Computed values

| formula | system | functional | remark | log10 K<sub>assoc</sub> at T = 25 °C | standard Gibbs free energy of reaction at 25 °C [kJ mol⁻¹] |
|---|---|---|---|---|---|
| displacement of 2 H<sub>2</sub>O from [Sn(H<sub>2</sub>O)<sub>5</sub>]²⁺(aq) by C<sub>6</sub>H<sub>4</sub>N<sub>3</sub>⁻(aq) to form [Sn(C<sub>6</sub>H<sub>5</sub>N<sub>3</sub>)(OH)(H<sub>2</sub>O)<sub>2</sub>]⁺(aq) | ligand, in any protonation state: benzotriazole | ωB97M-V/SMD//B3LYP-D4 with 12 explicit outer waters | this method missed its lab check; the method's mean absolute error on like measurements is 1.8 log units | 2.8 | -15.7 |